Calculated properties

According to HISS, interstitial O near the interface of SiO2 on Si(111) (5.6 Å into the amorphous SiO2 from interface 2, bonded to 2 Si at charge 0, bonded to 2 Si at charge -2) (remark: one site in one model; the defect moves or rebonds away from this site; its depth differs with its charge; the same calculation in HSE06 missed its lab check) has a transition level above valence band of Si (0/-2) of 0.27 eV.
At the HSE06 hybrid DFT level, an O vacancy with added H near the interface of HfO2 on Si(001) (6.5 Å into the amorphous HfO2 from interface 1, the upper (001) face of Si against HfO2) (remark: one site in one model; one charge is only metastable; the passivant doesn't stay bonded at the defect; its depth differs with its charge; this method missed its lab check) shows a transition level above valence band of Si (+2/+1) of -0.93 eV.
According to r2SCAN meta-GGA, a complex of hydrogen with silicon-site platinum close to where Si4O5N2 meets (001)-oriented Si (3.4 Å from interface 1 on the Si side) (remark: one site in one model; not checked against measurements) has a transition level above valence band of Si (+1/0) of 0.08 eV and a transition level above valence band of Si (0/-1) of 0.41 eV.
According to r2SCAN meta-GGA, a Si dangling bond (backed by three Si, a centre of the Pb family) near the interface of HfO2/SiO2 on Si(110) (0.6 Å into the Si from interface 4, the lower (110) face of Si against SiO2) (remark: one site in one model; one charge is only metastable; the same calculation in HSE06 failed its lab check) has a transition level above valence band of Si (+1/0) of -0.20 eV.
According to TASK, a vacancy on the Si site with added H near the Si3N4/Si(001) interface (3.8 Å from interface 1 on the Si side) (remark: one site in one model; the passivant doesn't stay bonded at the defect; includes a wider rearrangement of the stack; the same calculation in HSE06 missed its lab check) has a transition level above valence band of Si (+1/0) of 0.41 eV.
At the HISS level, an O vacancy near the interface in Hf0.5Zr0.5O2/SiO2/Si(001) (2.1 Å into the amorphous SiO2 from interface 2, the first interface of SiO2 with Hf0.5Zr0.5O2, at a site bonded to 2 Si) (remark: one site in one model; includes a wider rearrangement of the stack; the same calculation in HSE06 missed its lab check) shows a transition level above valence band of Si (+2/0) of 0.08 eV.
At the r2SCAN meta-GGA level, a near-interface Si vacancy in Si2N2O/Si(001) (7.8 Å into the Si from interface 1, at a site bonded to 4 Si) (remark: one site in one model; one charge is only metastable; a nearby site is lower; a lower state of another sort isn't counted; the same calculation in HSE06 missed its lab check) shows a transition level above valence band of Si (+2/+1) of -0.25 eV, a transition level above valence band of Si (+1/0) of -0.09 eV and a transition level above valence band of Si (-1/-2) of 0.78 eV.